Simulation summary

Task: estimate the SevenNet-0 (machine-learned potential) result for NaCdPS4 (space group I-4, #82).
Answer: shear modulus (Hill average) 4.14 GPa, Young's modulus (Hill average) 11.68 GPa, elastic constant C11 29.69 GPa, elastic constant C12 16.43 GPa, elastic constant C13 19.83 GPa and elastic constant C33 25.37 GPa

Q: What does SevenNet-l3i5 (machine-learned potential) give for Ba4GeTeIBr (space group Imma, #74) (Imma ordering, 100% unlike pairs)?
A: The shear modulus (Hill average) is 9.51 GPa, the Young's modulus (Hill average) is 24.89 GPa, the highest zone-centre vibration of the computed cell is 109.1 cm⁻¹, the energy relative to the P2/m order is -4.404 meV/atom, the Poisson's ratio (Hill average) is 0.309 and the longitudinal speed of sound in a polycrystal is 2.750 km/s.

Q: What does PET-OMat-S (machine-learned potential) give for Co2Al2Pb (space group P-3m1, #164)?
A: The shear modulus (Hill average) is 53.78 GPa, the Young's modulus (Hill average) is 140.4 GPa, the elastic constant C11 is 190.8 GPa, the elastic constant C12 is 101.2 GPa, the elastic constant C13 is 68.75 GPa and the elastic constant C33 is 224.0 GPa.

Q: What does MACE-MPA-0 (machine-learned potential) give for Ta2Os (space group P-3m1)?
A: The shear modulus (Hill average) is 88.18 GPa, the Young's modulus (Hill average) is 241.4 GPa, the elastic constant C11 is 437.4 GPa, the elastic constant C12 is 287.7 GPa, the elastic constant C13 is 205.6 GPa and the elastic constant C33 is 488.4 GPa.

Q: What does SevenNet-0 (machine-learned potential) give for Sc2NbSbO8 (space group Cmmm, #65) (in the unit cell of Sc2BiSbO8)?
A: The shear modulus (Hill average) is 77.23 GPa, the Young's modulus (Hill average) is 196.8 GPa, the Poisson's ratio (Hill average) is 0.274, the longitudinal speed of sound in a polycrystal is 7.289 km/s, the transverse speed of sound in a polycrystal is 4.065 km/s and the elastic Debye temperature is 575.9 K.

Task: estimate the PET-OMAD-S (machine-learned potential) result for Ta2V2C3 (space group R3m).
Answer: shear modulus (Hill average) 57.93 GPa, Young's modulus (Hill average) 161.5 GPa, elastic constant C11 439.5 GPa, elastic constant C12 143.1 GPa, elastic constant C13 179.3 GPa and elastic constant C33 407.2 GPa

Task: estimate the EAM (force field) result for Fe3Ni4 (space group R3, #146).
Answer: shear modulus (Hill average) 57.88 GPa, Young's modulus (Hill average) 153.2 GPa, elastic constant C11 263.0 GPa, elastic constant C12 101.6 GPa, elastic constant C13 71.16 GPa and elastic constant C33 291.7 GPa

Task: estimate the r²SCAN result for Hf2Pd2GaBi (space group P-4m2).
Answer: shear modulus (Hill average) 54.73 GPa, Young's modulus (Hill average) 144.1 GPa, elastic constant C11 212.1 GPa, elastic constant C12 76.00 GPa and elastic constant C13 102.6 GPa